## gas-phase reaction Ga(EtCp)3 → Ga(EtCp)2 + EtCp
PBE0-D3(BJ) results
shortest Ga-C distance to the leaving ligand in the reactant: 2.019 Å
maximum Ga-C distance to the leaving ligand in the reactant: 3.349 Å
total WMBO to the leaving ligand: 0.90
relaxed force constant of the dissociating bond: 168 N/m
net Bader charge on the leaving group in the reactant: -0.44 e
De to unrelaxed fragments: 315 kJ/mol

## the gas-phase reaction GaEt3(C2H4) → GaEt3 + C2H4
PBE0-D3(BJ) results
remark: a ligand is only loosely held
shortest Ga-C distance to the leaving ligand in the reactant: 2.767 Å
maximum Ga-C distance to the leaving ligand in the reactant: 2.774 Å
total WMBO to the leaving ligand: 0.21
net Bader charge on the leaving group in the reactant: 0.05 e
De to unrelaxed fragments: 41 kJ/mol

## the gas-phase reaction GaCp3 → GaCp2 + Cp
PBE0-D3(BJ) results
shortest Ga-C distance to the leaving ligand in the reactant: 2.022 Å
maximum Ga-C distance to the leaving ligand in the reactant: 3.284 Å
total WMBO to the leaving ligand: 0.95
relaxed force constant of the dissociating bond: 164 N/m
net Bader charge on the leaving group in the reactant: -0.43 e
De to unrelaxed fragments: 301 kJ/mol